Computed values

We ran PBE+SOC on BAl2N3 (space group P3m1) and found that its computed energy gap is 3.08 eV.

We ran GFN1-xTB (tight binding) on hcp Cu (space group P63/mmc) (+3% biaxial strain in the (11-20) plane, other dimensions held) (remark: without LO-TO splitting) and found that its top zone-centre optical mode is 114 cm⁻¹.

We ran DFT (PBE) on a 2D form of HfSSe (+2.4% in-plane biaxial strain) (remark: without LO-TO splitting) and found that its top zone-centre optical mode is 289 cm⁻¹.

When hexagonal BiNbSe$_{4}$ (space group P-6m2) (-1.2% biaxial strain parallel to (0001)) is calculated with PBE+D3(BJ), the density of electronic states g(E) within roughly 0.2 eV on either side of the Fermi level is 0.835 states/eV per atom, the strain energy is 2.135 meV per atom and the average in-plane normal stress (+ tensile, − compressive) is -1.308 GPa.